DFT results

At the PBEsol level, a Fe_C center in 3C-silicon carbide (+2 charge state with 2 unpaired electrons, Fe displaced to an interstitial-like position next to a vacancy) (remark: from a small supercell, whose images affect the defect strongly; rough, as it relaxed to another structure than r2SCAN's; that move may be an artifact of one k-point; rough, as its distortion may be an artifact of one k-point; sensitive to a small gap between the defect's levels) shows a stretching constant k(Fe–Si) for the 7th nearest Si among atoms neighboring Fe or its starting site of -1.4 eV/Å².